Calculated properties

| Formula | Space group | Case | Theory | Result |
|---|---|---|---|---|
| LaYAl2O6 | #121 | +1.6% uniaxial strain along [100] | GGA-PBEsol | ΔE vs. the undeformed cell 2.390 meV atom⁻¹; uniaxial stress σ (positive in tension) 4.604 GPa |
| GePbCSn | #160 | - | r2SCAN+rVV10 | electronic density of states near the Fermi level (within about 0.2 eV) 0.190 states/eV per atom; average Fermi velocity 4.822 10⁵ m/s |
| antifluorite lithium oxide | - | +3.6% biaxial strain in the (001) plane, other dimensions held | GGA-PBE | nearest-neighbor distance averaged over all atoms 2.052 angstrom; shortest Li–X distance (X in the first shell) 2.052 angstrom; longest center-to-vertex distance in the Li coordination polyhedron 2.052 angstrom |
| InBN2 | #160 | - | WC | computed VBM–CBM gap 0.76 eV |
| AgAlSSe | #9 | -1.5% biaxial strain in the (010) plane | MACE-MPA-0 (machine-learned potential) | ΔE vs. the undeformed cell 2.562 meV atom⁻¹; ⟨σ∥⟩ (tension positive) -1.148 GPa |
| GeSi11 | #8 | +3.6% biaxial strain in the (001) plane, other dimensions held | GFN1-xTB (tight binding) | electron effective mass m* 0.39 m0 |
| SbTe4 | #124 | -0.75% biaxial strain in the (001) plane | PET-OMat-S (machine-learned potential) | mean atomic volume 33.7 Å³ per atom |
| Ni3Pd | #166 | - | GGA-PBEsol | mean atomic volume 11.6 Å³ per atom |